First-principles data

gadolinium dicarbide (P42/mnm, no. 136) | PBE | largest atomic magnetic moment: 6.80 μ_B | magnetization: 0.00 T | magnitude of the spin polarisation of the Fermi-level density of states: 0.0 % | min(E_non-FM) − E_FM: -24 meV per magnetic atom
FeEuC2 (Amm2, no. 38) | r2SCAN | largest atomic magnetic moment: 6.65 μ_B | magnetization: 1.07 T | magnitude of the spin polarisation of the Fermi-level density of states: 71 % | min(E_non-FM) − E_FM: -132.4 meV per magnetic atom
NiMnAs (Pnma, no. 62) | r²SCAN+rVV10 | largest atomic magnetic moment: 3.89 μ_B | magnetization: 1.13 T | magnitude of the spin polarisation of the Fermi-level density of states: 69 % | min(E_non-FM) − E_FM: 14.6 meV per magnetic atom
RhCuF6 (R-3, no. 148) | HSE06 | largest atomic magnetic moment: 1.21 μ_B | magnetization: 0.25 T | min(E_non-FM) − E_FM: 20 meV per magnetic atom
Ga2MnKO5 (C2/m, no. 12) | r²SCAN+U | largest atomic magnetic moment: 3.29 μ_B | magnetization: 0.00 T | min(E_non-FM) − E_FM: -23 meV per magnetic atom
FeMgLiF6 (Cmm2, no. 35) | r²SCAN+U | largest atomic magnetic moment: 4.09 μ_B | magnetization: 0.00 T | min(E_non-FM) − E_FM: -3 meV per magnetic atom
MnCa2SbO6 (P-1, no. 2) | r2SCAN | largest atomic magnetic moment: 3.26 μ_B | magnetization: 0.00 T | min(E_non-FM) − E_FM: -2 meV per magnetic atom
Fe4O5(OH)3 (Pm) | r²SCAN+U (remark: the magnetic order is undecided) | largest atomic magnetic moment: 3.92 μ_B | magnetization: 0.00 T | min(E_non-FM) − E_FM: -113 meV per magnetic atom
PtMn2O6 (P42/mnm, no. 136) | r2SCAN | largest atomic magnetic moment: 2.39 μ_B | magnetization: 0.00 T | min(E_non-FM) − E_FM: -61 meV per magnetic atom
CrKCl3 (Pnma, no. 62) | r²SCAN+U | largest atomic magnetic moment: 3.48 μ_B | magnetization: 0.38 T | min(E_non-FM) − E_FM: 3 meV per magnetic atom
alpha-chromium tetrafluoride | r²SCAN+U+rVV10 | largest atomic magnetic moment: 1.55 μ_B | magnetization: 0.00 T | min(E_non-FM) − E_FM: -13 meV per magnetic atom
NiPtO4H2 (Fdd2, no. 43) | r²SCAN+U | largest atomic magnetic moment: 1.68 μ_B | magnetization: 0.00 T | min(E_non-FM) − E_FM: -9 meV per magnetic atom
Al7CrO14H4 (P1, no. 1) | r²SCAN+U | largest atomic magnetic moment: 2.43 μ_B | magnetization: 0.00 T | min(E_non-FM) − E_FM: -1 meV per magnetic atom
K4CuHgO4 (Imma) | r²SCAN+rVV10 (remark: the magnetic order is undecided) | largest atomic magnetic moment: 0.51 μ_B | magnetization: 0.04 T | magnitude of the spin polarisation of the Fermi-level density of states: 25 % | min(E_non-FM) − E_FM: 0.1 meV per magnetic atom
MnMoO4 (F-43m) | r²SCAN+U | largest atomic magnetic moment: 4.01 μ_B | magnetization: 0.00 T | min(E_non-FM) − E_FM: -9 meV per magnetic atom
OsCs2O4 (P-62m, no. 189) | r2SCAN | largest atomic magnetic moment: 0.62 μ_B | magnetization: 0.00 T | min(E_non-FM) − E_FM: -189 meV per magnetic atom